DFT results

1. β-Al₁.₅In₀.₂₅Ga₀.₂₅O₃/β-(AlₓGa₁₋ₓ)₂O₃ (x = 0.375) on β-Al₀.₇₅Ga₁.₂₅O₃(−201): a dielectric-dependent hybrid + SOC CBM of β-Al₀.₇₅Ga₁.₂₅O₃ relative to β-Al₁.₅In₀.₂₅Ga₀.₂₅O₃ -0.410 eV, calculated band gap Eg of β-Al₁.₅In₀.₂₅Ga₀.₂₅O₃ 6.365 eV, calculated band gap Eg of β-Al₀.₇₅Ga₁.₂₅O₃ 5.946 eV